DFT results

| Crystal | System | Method | Remark | Shortest bond length O-H [Å] | Longest bond length O-H [Å] | Shortest bond length O-Mg [Å] | Longest bond length O-Mg [Å] | Shortest hydrogen-bond length from H to its acceptor (donated to O) [Å] |
|---|---|---|---|---|---|---|---|---|
| hydroxylated MgO(111), with 13.1 bridging OH per nm² | surface O atom (bonded to 2 H and 3 Mg; donating 2 H bonds to O; 0.3 Å above the adsorbate-free surface's top heavy atom) beside reacted WF6 (split into F5OW (with O from the slab, with no bond to the surface) and F (on Mg)), coverage 1.09 per nm² | r2SCAN+rVV10 | other products may be lower | 0.99 | 1.01 | 2.16 | 2.35 | 1.62 |